Computed values

Crystal; Space group; Method; E_form [eV/atom]
monoclinic Nb₃CN₂; No. 8; SOGGA11; -0.99
cubic VRuRhZn; No. 216; DFT-HSE06; -0.57
tetradymite-type Hf2PTe2; R-3m; rVV10; -0.95
tetragonal Rb₄SeTe; No. 123; PET-MAD-S 1.6 (machine-learned potential); -1.24